Simulation summary

At the N12 level, Sc2PN (R-3m) shows a D(E) averaged from about 0.2 eV below to about 0.2 eV above EF of 0.184 states/eV per atom, an average vF of 6.180 10⁵ m/s, a Drude plasma energy ħω_p averaged over directions of 3.671 eV, a free-carrier plasma energy in the ab plane of 4.041 eV, a Drude plasma frequency for light polarized along c of 2.788 eV and a directionally averaged resistivity–mean free path product of 23.85 10⁻¹⁶ Ω m².

At the MACE-MPA-0 (machine-learned potential) level, AlB2-type CrB2 (P6/mmm) (+1.5% biaxial strain in the (11-20) plane) shows an E(ε) − E(0) of 5.601 meV per atom and a mean biaxial stress (tension positive) of 7.644 GPa.

According to PBEsol, AgInGa4S4Se4 (P-42m) has a softest optical mode frequency at q = 0 (negative if unstable) of 39.88 1/cm.

At the rVV10 level, VHfSe3Te (P3m1) (at the lattice parameters of HfSnSe3Te) shows a softest optical mode frequency at q = 0 (negative if unstable) of -112.6 1/cm.